DFT results

Formula  Symmetry  Case  Method  Result
ScPt2Zn  No. 123  -  HSE06  lowest zone-centre optic mode frequency (negative when imaginary) 101.8 1/cm
TaNi2Si2  No. 139  -  N12  lowest zone-centre optic mode frequency (negative when imaginary) 135.6 1/cm
InAl5N4As2  No. 146  (0001) biaxial strain, ε = +0.8%  PBEsol  lowest zone-centre optic mode frequency (negative when imaginary) 94.82 1/cm; ε∞ (isotropic average) 7.227; n_avg (long-wavelength limit, mean over directions) 2.688
Cu2HgGeS2Te2  No. 5  (010) biaxial strain, ε = -2%  PET-OMat-S (machine-learned potential)  lowest zone-centre optic mode frequency (negative when imaginary) 33.81 1/cm
La2Zn2AsSbO2  P4mm  +0.8% biaxial strain in the (001) plane  MACE-MPA-0 (machine-learned potential)  lowest zone-centre optic mode frequency (negative when imaginary) 49.54 1/cm
Fe3Ga  Immm  +2% uniaxial strain along [010]  PBEsol  lowest zone-centre optic mode frequency (negative when imaginary) 124.8 1/cm
calcite (CaCO3)  -  at p = 2.5 GPa  PBEsol  lowest zone-centre optic mode frequency (negative when imaginary) 81.34 1/cm
Y2CuIn  No. 225  -  WC  lowest zone-centre optic mode frequency (negative when imaginary) 49.80 1/cm